First-principles data

rhombohedral LuAlO3 (R3c), +1.6% biaxial (0001) strain at constant perpendicular cell length by DFT-PBEsol (remark: doubtful) -> longest center-to-vertex distance in the Lu coordination polyhedron 2.400 angstrom
orthorhombic Lu2RhCoC2 (Pmmm) by DFT-PBEsol -> longest center-to-vertex distance in the Lu coordination polyhedron 2.457 angstrom
LaLuO3 (C2/m), +1.5% uniaxial strain along [010] by DFT-PBE -> longest center-to-vertex distance in the Lu coordination polyhedron 2.235 angstrom, average strain perpendicular to the loading direction -0.483 %
LuTaO4 (P2/c), +1.5% biaxial strain in the (001) plane by DFT-PBE -> longest center-to-vertex distance in the Lu coordination polyhedron 2.329 angstrom, out-of-plane strain ε⊥ for the (001) orientation -1.107 %
LuYO3 (P3m1), +1% uniaxial strain along [11-20] by DFT-PBEsol (remark: doubtful) -> longest center-to-vertex distance in the Lu coordination polyhedron 2.213 angstrom
LuGaPAs (Pmm2), +0.8% biaxial strain in the (010) plane by DFT-PBEsol -> longest center-to-vertex distance in the Lu coordination polyhedron 2.704 angstrom, out-of-plane strain ε⊥ for the (010) orientation -0.688 %
monoclinic LuScTa2O8 (Cm), [100] axis strained uniaxially by -2% by DFT-r2SCAN -> longest center-to-vertex distance in the Lu coordination polyhedron 2.416 angstrom, average strain perpendicular to the loading direction 0.588 %
LuVHg (Fmm2) by DFT-PBEsol -> longest center-to-vertex distance in the Lu coordination polyhedron 3.516 angstrom